Computed values

1. hexagonal Mn2SeTe (space group P-6m2), -0.5% (11-20) biaxial strain: PBE strain component in the direction normal to (11-20) 0.426 %
2. MnBi (space group P63/mmc), -0.75% biaxial strain in the (11-20) plane: LDA strain component in the direction normal to (11-20) 0.629 %
3. trigonal AuCuSnBi (space group P3m1), -1% (11-20) biaxial strain: PBE strain component in the direction normal to (11-20) 1.261 %
4. wurtzite SiGe (space group P63mc), -1.2% (11-20) biaxial strain: PBEsol strain component in the direction normal to (11-20) 0.600 %
5. CdI2-type IrTe2, -1.5% (11-20) biaxial strain: r2SCAN+D3(BJ) strain component in the direction normal to (11-20) 1.207 %
6. trigonal GaAl3As4 (space group P-3m1), -3.6% (11-20) biaxial strain: PBEsol strain component in the direction normal to (11-20) 4.160 %
7. hexagonal VBC (space group P-6m2), +2.4% (11-20) biaxial strain: LDA strain component in the direction normal to (11-20) -1.843 %
8. hexagonal Zr2Al3C4 (space group P63/mmc), -1% (11-20) biaxial strain: PBE strain component in the direction normal to (11-20) 0.524 %
9. HfWC2 (space group R-3m), +2.4% biaxial strain in the (11-20) plane: r2SCAN strain component in the direction normal to (11-20) -1.317 %
10. 2H-CuInO2, +1.6% (11-20) biaxial strain: PBE strain component in the direction normal to (11-20) -1.478 %
11. ZrTiVN3 (space group P3m1), -2% biaxial strain in the (11-20) plane: PBEsol strain component in the direction normal to (11-20) 1.633 %
12. hcp Li (space group P63/mmc), +1.2% (11-20) biaxial strain: PBEsol strain component in the direction normal to (11-20) -0.910 %
13. rhombohedral GaFeO3 (space group R32), -2.4% (11-20) biaxial strain: PBE (remark: not the ground state) strain component in the direction normal to (11-20) 2.141 %
14. Pd4Au3Ag2Sn3 (space group P-3m1), -2.4% biaxial strain in the (11-20) plane: r2SCAN strain component in the direction normal to (11-20) 2.985 %
15. rhombohedral Co2PtNi2 (space group R3m), +2.4% (11-20) biaxial strain: PBEsol strain component in the direction normal to (11-20) -1.373 %
16. rhombohedral Li2CdMn3O8 (space group R-3m), +1.5% (11-20) biaxial strain: PBE strain component in the direction normal to (11-20) -0.676 %
17. rhombohedral InB2P3 (space group R3), +2% (11-20) biaxial strain: PBE strain component in the direction normal to (11-20) -1.032 %
18. high quartz (SiO2), +3% (11-20) biaxial strain: LDA strain component in the direction normal to (11-20) -3.162 %
19. hexagonal Sn3C2Ge (space group P63mc), -1.5% (11-20) biaxial strain: PBEsol strain component in the direction normal to (11-20) 1.072 %
20. Mg2CdZn3Se6 (space group P3m1), -1% biaxial strain in the (11-20) plane: PBEsol strain component in the direction normal to (11-20) 1.037 %
21. trigonal In3GaN3As (space group P3m1), +1% (11-20) biaxial strain: PBEsol strain component in the direction normal to (11-20) -1.227 %
22. trigonal CuP2SbSe6 (space group P-31c), -0.8% (11-20) biaxial strain: PBE+D3(BJ) strain component in the direction normal to (11-20) 0.562 %
23. MgS (space group P63mc), -2.25% biaxial strain in the (11-20) plane: PBEsol strain component in the direction normal to (11-20) 2.670 %
24. trigonal Nb4CN3 (space group P-3m1), -0.8% (11-20) biaxial strain: PBEsol strain component in the direction normal to (11-20) 0.506 %